DFT results

| Crystal | Space group | System | Method | Result |
|---|---|---|---|---|
| trigonal SrCaCu2As2 | P-3m1, no. 164 | Si-on-As substitution (Si_As), 1 out of 8 | r2SCAN+D3(BJ)-ATM | substitutional energy 1.48 eV |
| hexagonal V4AlC2P | P-6m2, no. 187 | - | DFT-PBEsol | incompressibility 205 GPa |